Crystal, System, Theory, Remark, Peak cross-section of the O K-edge absorption (1st of 2 peaks) [Mb], Peak cross-section of the O K-edge absorption (2nd of 2 peaks) [Mb]
amorphous In-Ga-Zn-O (In:Ga:Zn = 1:3:6), "O atom (neighbours Ga at 1.83 Å (which has 4 O), Ga at 1.85 Å (4 O), Ga at 2.05 Å (6 O)), pristine structure from quench run 3, 1 eV line broadening, absolute energy scale set by the measured peak of ZnO", LAK with a full core hole on r²SCAN geometries, not checked against measurements; a learned potential made the glass, 1.15, 0.93